HfReSi in P6̄2m, hexagonal by DFT (r2SCAN) => enthalpy of formation -0.85 eV/atom